Computed values

S2 W1 in P63/mmc (uniaxial [1-100] strain of +1.5%, laterally clamped) was studied in PBE+D3(BJ) (remark: doubtful), where its CBM effective mass equals 0.54 mₑ.
Hg1 I4 Pb1 in R-3m was studied in PBE+rVV10L, where its CBM effective mass equals 0.50 mₑ.
Cs1 F3 Sr1 in Pm-3m was studied in DFT (PBE), where its CBM effective mass equals 0.46 mₑ.
Within DFT (PBEsol), Hf1 O4 Ti1 in P21/c is found to have a CBM effective mass of 1.03 mₑ.
Cd1 Cl2 F2 Na2 in P4/mmm was studied in r2SCAN+D3(BJ), where its CBM effective mass equals 0.50 mₑ.
Cd3Zn5S5Se3 in Cm was studied in DFT (PBE), where its CBM effective mass equals 0.12 mₑ.
As1 Be1 Li1 in P4/nmm (+2% uniaxial deformation along [100]) was studied in WC, where its CBM effective mass equals 0.30 mₑ.
Cd3 Mg1 Se1 Te4 Zn1 in C222 was studied in DFT (PBE), where its CBM effective mass equals 0.09 mₑ.
Within LAK, Al5 As2 Sb3 in I-4m2 is found to have a CBM effective mass of 0.18 mₑ.
Within GFN1-xTB (tight binding), Mo1 Se8 W3 in Pmm2 (pressurized to 3 GPa) (remark: doubtful) is found to have a CBM effective mass of 0.55 mₑ.
Within DFT (PBE), K4AgAuSbAs in Cm (+1.5% biaxial strain in the (001) plane) is found to have a CBM effective mass of 0.33 mₑ.
In3 N8 Sc2 Y3 in Cm was studied in DFT (PBEsol), where its CBM effective mass equals 0.38 mₑ.